Within r2SCAN+rVV10, a surface Al atom (bonded to 5 O, and to N of the adsorbate; 1.8 Å below the adsorbate-free surface's top heavy atom) beside intact adsorbed SiH(NMe2)3 on amorphous Al2O3 with 7.2 OH per nm² (coverage 0.90 per nm²) (remark: one small patch, and a learned potential made the glass; the surface is metastable, as it has a lower form) is found to have a min. Al-O bond distance of 1.82 Å, a longest Al–O bond length of 2.24 Å and a length of the Al-N bond to the adsorbed species of 2.14 Å.